Calculated properties

MACE-MPA-0 (machine-learned potential) gives Zr2Ta3Si4 [P21/c, #14] a V/N of 16.8 Å³/atom. MS-PBEl gives FePt6 [Immm, #71] a magnetic moment of 0.58 Bohr magnetons per atom. DFT (PBEsol) predicts that a neutral V_Ni center (13-fold site) in Ni5As2 [C2/c, #15] (Ni-rich limit, 28-atom supercell) has a formation energy of 0.47 eV. HSE03 gives the BaAg2HfSe4 (001) surface [I222, #23] (t_film = 12.7 Å) an ionization potential of 5.45 eV.